Computed values

FeTaN2 in P-6m2, (11-20) surface, 4.4 Å film; DFT (PBE); electronic DOS in a window of about ±0.2 eV centered on the Fermi energy 0.603 states/eV per atom; spin polarization around the Fermi energy -59.93 %; largest local magnetic moment (spin contribution) 3.122 μ_B
Au₃Bi in Pmmn, (100) facet, slab thickness = 6.8 Å; DFT (PBE) (remark: doubtful: it includes the strain energy of another functional's geometry); γ_surf 0.64 J/m2
Li₉Al₄ in C2/m, (001) facet, slab thickness = 15.5 Å; DFT (PBE); electronic DOS in a window of about ±0.2 eV centered on the Fermi energy 0.270 states/eV per atom
Al2SeS, I substituting for Se in a sheet, 1 in 9; DFT (PBE) (remark: doubtful: the moment doesn't fit the electron count, so bands are partly filled on this k-mesh); total spin magnetic moment of the cell 0.785 μ_B; largest local magnetic moment (spin contribution) 0.065 μ_B
ZnSiN2 in P3m1, C substituting for N (next to 1 Si), 1 in 18; DFT (PBEsol); lattice constant a 3.038 angstrom; cell length c 5.234 angstrom; average distance from the dopant site to its nearest neighbor 1.733 angstrom; change in cell volume per atom 0.337 %
Sr₃CuFe₂O₆ in P4/mmm, neutral O interstitial (Oᵢ), 48-atom simulation cell; DFT (PBEsol); electronic DOS in a window of about ±0.4 eV centered on the Fermi energy 0.368 states/eV per atom; spin polarization around the Fermi energy -59.33 %; largest local magnetic moment (spin contribution) 3.041 μ_B
SnSiO4 in Pmn21, (100) surface, 7.4 Å film; PBEsol+D3(BJ); calculated lowest direct band-gap energy E_dir 0.590 eV
NiSi, (001) film, about 8 Å thick; DFT (PBEsol); lattice constant a 3.376 angstrom; lattice parameter b 5.082 angstrom; mean nearest-neighbour distance 2.251 angstrom; out-of-plane distance between the outermost atoms 6.711 angstrom
ZrSiO₄ in I4₁/amd, (110) facet, slab thickness = 9.3 Å; MACE-MPA-0 (machine-learned potential); γ_surf 1.11 J/m2
CaMnSi in P4/nmm, (100) facet, slab thickness = 3.9 Å; DFT (PBE); total magnetic moment per atom 1.10 μ_B/atom
Fe₆CoNiB₈ in C2; DFT (PBEsol); ρ 7.215 g/cm^3; mean nearest-neighbour distance 1.946 angstrom; lattice constant a 4.110 angstrom; lattice parameter b 14.70 angstrom; cell length c 4.110 angstrom; β angle of the conventional unit cell 90.29 deg
NbW2SiGe5 in Cm; r2SCAN meta-GGA (remark: doubtful: it includes the strain energy of another functional's geometry); formation enthalpy -0.05 eV atom⁻¹